{"compound": "a-InGaZnO4", "system": "O atom (neighbours Ga at 1.82 Å (which has 4 O), Zn at 1.98 Å (5 O), In at 2.26 Å (6 O), Zn at 2.29 Å (4 O); 3.9 Å from the defect) at interstitial H (charge -1; as H on metal; nearest metals Ga at 1.6 Å, Zn at 1.8 Å, Zn at 2.9 Å, Ga at 3.1 Å and Zn at 3.5 Å)", "method": "DFT (r2SCAN)", "remark": "not checked against measurements; a learned potential made the glass; usually not the lowest form at this charge; includes a lasting rearrangement of the glass; without the cell's charged background, about 0.2 eV higher per unit of positive charge; with the core hole its sign may differ", "O 1s XPS binding energy shift (initial-state approximation) referenced to the mean of all O sites in the defect-free film [eV]": 0.29, "O 1s binding energy shift in the initial-state approximation, relative to the same atom without the defect [eV]": 0.56}